DFT results

Within HSE12s, the V_I^× defect (next to 1 Ge and 2 Sr) in a sheet of Ge2I6Sr (cell size N_atoms = 27) (remark: doubtful) is found to have a calculated maximum gap around the Fermi energy of 1.410 eV. Within HSE, B3Ba2LiN6Sr2 in Fmmm is found to have a ΔH_f of -1.11 eV per atom. The (101) surface of Co8Sn in I4/mmm (9.7 Å film) was studied in GGA-PBEsol, where its surface energy γ equals 2.52 J/m2. Within r²SCAN, the V_Fe^× defect in Fe4TiZn in F-43m (relative to the pure elements, supercell of 24 atoms) (remark: doubtful) is found to have a ΔE_f of 1.36 eV.